First-principles data

r²SCAN+D4, for the best-conducting or the mean polarisation run on tetragonal Ta8Al (space group I4/mmm) (remark: above a zero of ε1 at 1.90 eV that is too damped to count) finished: lowest plasmon resonance energy (max-conductivity or avg. polarization) = 21.29 eV
Boltzmann equation in r²SCAN run on rhombohedral Al2(CN2)3 (space group R-3c) finished: fraction of the phonon thermal conductivity carried by interband tunneling at 300 K (r2SCAN BTE) = 4.69 %, κ_L anisotropy (max/min) at 300 K from the r²SCAN phonon BTE = 1.48, 300 K lattice thermal conductivity (LTC) in the lowest-κ direction from r2SCAN Boltzmann transport calculations = 12.83 W/m-K, r2SCAN BTE mode-averaged phonon linewidth normalized by frequency at 300 K = 1.11 %, directionally averaged lattice contribution to the thermal conductivity at 300 K (DFT, r2SCAN) = 14.89 W/m-K